crystal	case	method	minimum C–C bond length [Å]	C-C bond length (max) [Å]	shortest C-Co bond distance [Å]	distance from C to its farthest bonded Co neighbor [Å]	height along the surface normal, measured from the adsorbate-free slab's topmost heavy atom [Å]
hydroxylated monoclinic HfO2(-111) surface (2.3 terminal OH/nm², 2.3 bridging OH/nm²)	C atom (bonded to 2 C and 2 Co) of intact adsorbed dicobalt hexacarbonyl tert-butylacetylene, adsorbed at a surface density of 0.76 × 10¹⁴ per cm²	r²SCAN+rVV10	1.34	1.50	1.97	1.98	3.5